{"formula": "monoclinic gallium(III) oxide", "case": "chlorine–beryllium complex (Cl(O)–Be(Ga)), ground-state structure at each charge state q", "xc": "r²SCAN", "remark": "the supercell may bias an open shell's anisotropy; not checked against measurements", "lowest principal value of the elastic dipole (positive if it expands the crystal) (charge +1, Fermi level at the valence band top) [eV]": 1.1, "middle principal value of the elastic dipole (positive if it expands the crystal) (charge +1, Fermi level at the valence band top) [eV]": 1.8, "highest principal value of the elastic dipole (positive if it expands the crystal) (charge +1, Fermi level at the valence band top) [eV]": 7.1}
{"formula": "Mo-doped α-Ga₂O₃ (space group R-3c), 1.56% Mo on the Ga sublattice, 6.5×10²⁰ cm⁻³", "case": "neutral dopants in a periodic supercell, undoped r2SCAN lattice parameters, without SOC", "xc": "r²SCAN", "remark": "not checked against measurements", "calculated mean energy of the majority-spin impurity band in the gap (above the valence band edge) [eV]": 2.75, "calculated bottom of the majority-spin impurity band in the gap (above the valence band edge) [eV]": 2.71, "calculated top of the majority-spin impurity band in the gap (above the valence band edge) [eV]": 2.83, "filling of the majority-spin impurity band in the gap [%]": 100, "share on Mo of the majority-spin impurity band in the gap [%]": 79, "share on Mo's neighbors of the majority-spin impurity band in the gap [%]": 13}
{"formula": "A-type lanthana", "case": "nickel substitutional on lanthanum (Ni(La)), total magnetic moment 3 μB for q = 0 and 2 μB for q = -1", "xc": "HISS", "remark": "the carrier changes its orbital on the way; the host also self-traps holes; such barriers missed their lab check, and real ones can be far lower", "Marcus capture barrier (hole capture at charge -1) [eV]": 0.03}
{"formula": "fluorinated wz-ZnO(0001), 5.6 bridging F/nm²", "case": "etch step *ZnF + *O + HF(g) + H2O(g) → *ZnF-F + *O-H + H2O(g), where F is shared with Zn and Zn (HF splitting its H-F bond over ZnF and O, with H2O as the proton's relay), O–Zn = 1.94/2.01/2.04/2.05 Å for one O of the site before the step, 1.08 nm² supercell", "xc": "r2SCAN+rVV10", "remark": "the polar slab has an unscreened field; the saddle covers only a later part of the step; charges from the smooth valence density", "Bader charge of the reacting Zn atom at the transition state [e]": 1.34, "Bader charge of the reacting F atom at the transition state [e]": -0.80}
{"formula": "CH₃C(O)₂CHC(CH)O(ads) on Rh(100)", "xc": "r2SCAN+rVV10//rev-vdW-DF2", "remark": "the same calculation in rev-vdW-DF2 missed its lab check", "formation energy (against CH4(g), H2O(g) and H2(g)) [eV]": 5.71}
{"formula": "Ca-Ti co-doped wurtzite AlN with 16.7% Ca and 16.7% Ti on the cation sites", "case": "(0001) thin film, in-plane biaxial strain +1%, one Al₃₂Ca₈Ti₈N₄₈ quasirandom supercell, homogeneous ferroelectric switching along the path through the planar h-BN-like configuration", "xc": "r²SCAN", "remark": "not checked against measurements", "switching barrier [meV per formula unit]": 281.2, "energy of the reversed state relative to the start, with the dopants left in place [meV per formula unit]": -4.2, "spontaneous polarization (half the charge switched along c) [μC/cm²]": 113.9}
{"formula": "RuTi", "sg": "Pm-3m", "case": "nitrogen in an interstitial position (Nᵢ), NH₃/H₂ atmosphere at 1 bar per gas, in the absence of compound formation", "xc": "RPBE on rescaled r2SCAN geometries", "remark": "not checked against measurements; beyond the dilute limit, so only a formal value", "log10 of the solubility in N atoms per host atom (800 °C)": -1.6}
{"formula": "bond-breaking step NH₃* → NH₂* + hydrogen adatom on molybdenum (321) with a preadsorbed NH density of 14.4 nm⁻²", "case": "lateral cell area: 1.11 nm²", "xc": "r2SCAN+rVV10//rev-vdW-DF2", "remark": "not checked against measurements; the search may have missed a lower arrangement of the layer", "reaction energy (each species adsorbed separately) [eV]": -1.51}